DFT results

PET-OMAD-S (machine-learned potential) run on B4N3P [Amm2] finished: bulk elastic modulus = 275 GPa
MACE-MPA-0 (machine-learned potential) run on Hf5C4P [Immm] finished: bulk elastic modulus = 215 GPa
PET-OMat-S (machine-learned potential) run on NiKSbBr2Cl4 [C2] finished: bulk elastic modulus = 16 GPa
SevenNet-0 (machine-learned potential) run on Pt4ScLa3 [P4/mmm] finished: bulk elastic modulus = 98 GPa
PBEsol run on IrCoZnGa [F-43m] finished: bulk elastic modulus = 219 GPa
HSEsol run on HfZrO4 [Pm] finished: bulk elastic modulus = 258 GPa
PBEsol run on EuPt4Ag [F-43m] (remark: not the ground state) finished: bulk elastic modulus = 176 GPa
rVV10 run on C24H15F6O8PSe8 [P-1] finished: bulk elastic modulus = 19 GPa
PBEsol run on neptunium diboride [P6/mmm] finished: bulk elastic modulus = 200 GPa
MACE-MPA-0 (machine-learned potential) run on Ni9Pd2Co [I4/mmm], I4/mmm order with 67% unlike pairs finished: bulk elastic modulus = 203 GPa
r2SCAN run on scandium orthophosphate [Cmcm] finished: bulk elastic modulus = 103 GPa
r2SCAN run on BiNa2Cs [Fm-3m] finished: bulk elastic modulus = 17 GPa
MACE-MPA-0 (machine-learned potential) run on RuIr2Nb [Cmcm] finished: bulk elastic modulus = 343 GPa
PET-OMAD-S+D3(BJ) (machine-learned potential) run on TiSeS4 [P2/m] (remark: doubtful: it relaxed to a cell whose proportions differ from the given one's by over 8%) finished: bulk elastic modulus = 52 GPa
PET-OMat-S+D3(BJ) (machine-learned potential) run on Hf3PtS2Se6 [P2/m] finished: bulk elastic modulus = 40 GPa
PET-OMat-S (machine-learned potential) run on AlPt4Fe3 [Pmmm] finished: bulk elastic modulus = 216 GPa
PBEsol run on AlCo4Hf3 [R-3m], on the lattice of Hf3Ru4Al finished: bulk elastic modulus = 117 GPa
PBEsol run on AlPd [P213] finished: bulk elastic modulus = 167 GPa
SevenNet-0 (machine-learned potential) run on Cs3SeO4F [I4/mcm] finished: bulk elastic modulus = 20 GPa
MACE-MPA-0 (machine-learned potential) run on NiIr3 [R-3m] finished: bulk elastic modulus = 343 GPa
SevenNet-l3i5 (machine-learned potential) run on Mo5Al [Cmmm] finished: bulk elastic modulus = 221 GPa
PBEsol run on Ca3PBrCl2 [P4/mmm] finished: bulk elastic modulus = 43 GPa
SevenNet-l3i5 (machine-learned potential) run on Al2Nb5Ti [P-4m2] finished: bulk elastic modulus = 143 GPa
PET-MAD-S 1.6+D3(BJ) (machine-learned potential) run on Sn2MgCaP4 [I-4] finished: bulk elastic modulus = 52 GPa